Computed values

Calculations on CsRbCdPb in Ama2 with HSE yield a mean Rb–neighbor distance (15 nearest neighbors) of 4.337 angstrom.